Simulation summary

[DFT (r2SCAN)] Mg5B3O9F (Pnma, #62): cell volume per atom = 9 Å³ per atom
[r2SCAN+rVV10] Co2LaAs3 (Pbcm, #57): cell volume per atom = 17 Å³ per atom
[r2SCAN+rVV10] AcFrPo2 (Fm-3m, #225): cell volume per atom = 40 Å³ per atom
[DFT (r2SCAN)] Fe9Zr2Th (R-3m, #166): cell volume per atom = 15 Å³ per atom
[DFT (r2SCAN)] Bi2NiCs2 (Cmcm, #63), without spin polarization: cell volume per atom = 42 Å³ per atom
[r2SCAN+U] PdTiO2 (P-3m1): cell volume per atom = 13 Å³ per atom
[DFT (r2SCAN)] NaZnBi6 (P3m1): cell volume per atom = 32 Å³ per atom
[DFT (r2SCAN)] In2CuGeO6 (P21/c, #14): cell volume per atom = 11 Å³ per atom